- B1 Mg1 Na1 O3 in #15: DFT (PBEsol) G$_{VRH}$ 33.66 GPa, Young's modulus E in the Hill approximation 90.77 GPa, polycrystalline Poisson's ratio ν (Hill average) 0.348, aggregate compressional wave velocity V$_{P}$ 7.014 km s⁻¹, S-wave velocity of the polycrystalline material 3.383 km s⁻¹
- intermetallic Mg$_{2}$AuIn in #25: PET-OMat-S (machine-learned potential) G$_{VRH}$ 13.87 GPa, Young's modulus E in the Hill approximation 38.31 GPa, polycrystalline Poisson's ratio ν (Hill average) 0.381, aggregate compressional wave velocity V$_{P}$ 3.185 km s⁻¹, S-wave velocity of the polycrystalline material 1.395 km s⁻¹, θ$_{D}$ from the mean sound velocity 170.0 K